With r²SCAN, we obtain for a (010)-oriented surface of Zn23Be2S24 (Cm, No. 8) a surface energy of 0.5 J m⁻². With r²SCAN, we obtain for a (01-14)-oriented surface of Tb4Zr2N5 (P-3m1, No. 164) a surface energy of 1.2 J m⁻². Calculations on a (111)-oriented surface of NaCl-type lanthanum monoxide with r²SCAN yield a surface energy of 1.1 J m⁻². Calculations on a (001)-oriented surface of Ni13Pd4PtIn6N4 (Pmm2, No. 25) (NSP calculation) with r²SCAN yield a surface energy of 1.3 J m⁻². With r²SCAN, we obtain for the (10-11) surface of AcB2C (R-3m) a surface energy of 1.1 J m⁻². Calculations on a (0001)-oriented surface of YAg3Si2O7 (P63/m, No. 176) with r²SCAN (remark: perhaps lowered by a distortion) yield a surface energy of 1.1 J m⁻². Calculations on a (41-50)-oriented surface of NaBa3CaB3N6 (R-3m, No. 166) with r²SCAN (remark: may be polar) yield a surface energy of 0.9 J m⁻². Calculations on the (101) surface of Sc2SiAs (Cmcm) with r²SCAN yield a surface energy of 0.9 J m⁻². With r2SCAN+rVV10, we obtain for a (001)-oriented surface of Ca3Pb3Bi6Te16 (C2/m, No. 12) a surface energy of 0.2 J m⁻². Calculations on a (100)-oriented surface of Ge5TeS9 (P-4, No. 81) with r²SCAN yield a surface energy of 0.5 J m⁻². With r²SCAN, we obtain for the (110) surface of NaYBr4 (P2/c) a surface energy of 0.2 J m⁻². With r²SCAN, we obtain for a (110)-oriented surface of Co3Si (Fm-3m, No. 225) a surface energy of 2.1 J m⁻². With r2SCAN+U, we obtain for a (2-1-13)-oriented surface of AlMoO3 (R-3, No. 148) a surface energy of 1.8 J m⁻². With r²SCAN, we obtain for a (10-13)-oriented surface of Li3Ag2Sc3In2O10 (P-3m1, No. 164) a surface energy of 1.1 J m⁻². Calculations on a (10-12)-oriented surface of titanium arsenide (P63/mmc, No. 194) with r²SCAN yield a surface energy of 1.4 J m⁻². With r2SCAN+rVV10, we obtain for a (111)-oriented surface of SnGe4Si (P42/n, No. 86) a surface energy of 1.0 J m⁻². Calculations on the (001) surface of W4Ni2Rh3Ir7 (Pm) (no spin) with r²SCAN yield a surface energy of 2.8 J m⁻². Calculations on a (301)-oriented surface of CsTaN2 (I-42d, No. 122) with r2SCAN+rVV10 yield a surface energy of 1.8 J m⁻². With r²SCAN, we obtain for a (110)-oriented surface of half-Heusler LiGaSn (F-43m, No. 216) a surface energy of 0.8 J m⁻². With r²SCAN, we obtain for the (311) surface of ScNbRu2 (F-43m) a surface energy of 1.5 J m⁻². Calculations on the (001) surface of Cu3VSe4 (I-42m) with r²SCAN yield a surface energy of 0.1 J m⁻². With r²SCAN, we obtain for a (210)-oriented surface of HfMo (Pm-3m, No. 221) a surface energy of 2.2 J m⁻². Calculations on a (114)-oriented surface of alpha-NbPd3 with r²SCAN yield a surface energy of 2.2 J m⁻². Calculations on a (110)-oriented surface of Lu2MoO6 (C2/c, No. 15) with r²SCAN yield a surface energy of 0.9 J m⁻². With r2SCAN+rVV10, we obtain for a (100)-oriented surface of MoRe16OsAs42 (Cm, No. 8) a surface energy of 1.1 J m⁻². With r²SCAN, we obtain for a (121)-oriented surface of RbNbTeO6 (Imma, No. 74) (remark: may be polar) a surface energy of 1.0 J m⁻². With r2SCAN+rVV10, we obtain for the (11-24) surface of Ta3NbS6 (P6322) a surface energy of 1.6 J m⁻². Calculations on the (211) surface of Ta3B2 (P4/mbm) with r²SCAN yield a surface energy of 3.4 J m⁻². With r²SCAN, we obtain for a (111)-oriented surface of HfGe (Cmcm, No. 63) a surface energy of 1.1 J m⁻². With r²SCAN, we obtain for a (100)-oriented surface of tetragonal Nb4N3 a surface energy of 1.8 J m⁻². Calculations on a (10-11)-oriented surface of NiCuAs2 (P-3m1, No. 164) (NSP calculation) with r²SCAN (remark: perhaps lowered by a distortion) yield a surface energy of 0.8 J m⁻². Calculations on a (100)-oriented surface of Ca18HfSn11O42 (P1, No. 1) with r²SCAN yield a surface energy of 1.0 J m⁻².